HSE03 predicts that a P substitutional on N in AuBa$_{8}$N$_{2}$ (No. 2) (substituted fraction x = 1/6) has a density of states within about 0.4 eV of the Fermi level of 0.815 states/eV per atom.

HISS gives V$_{10}$TiHf (No. 12) a density of states within about 0.4 eV of the Fermi level of 0.913 states/eV per atom.

HSEsol predicts that the platinum digermanide(110) surface (No. 58) (film thickness 16.9 Å) has a density of states within about 0.4 eV of the Fermi level of 0.273 states/eV per atom.

MS-B86bl gives Al$_{5}$PtMoNb (No. 25) a density of states within about 0.4 eV of the Fermi level of 0.440 states/eV per atom.

PBEsol gives CuZr$_{2}$Ge$_{4}$ (No. 63) a density of states within about 0.4 eV of the Fermi level of 0.300 states/eV per atom.

HSE06 predicts that a neutral Ni vacancy (5-fold site) in Zn$_{5}$Ni$_{3}$La$_{2}$ (No. 115) (cell size N$_{atoms}$ = 30) has a density of states within about 0.4 eV of the Fermi level of 0.451 states/eV per atom.

MS-PBEl predicts that a Cd substitutional on Au in AgAuYCa (No. 216) (substituted fraction x = 1/8) has a density of states within about 0.4 eV of the Fermi level of 0.651 states/eV per atom.

PBEsol gives a neutral Y antisite on the Ca site (next to 3 Ca, 12 Ni and 1 Y) in Ni$_{8}$YCa$_{3}$ (No. 8) (cell size N$_{atoms}$ = 36) a density of states within about 0.4 eV of the Fermi level of 0.830 states/eV per atom.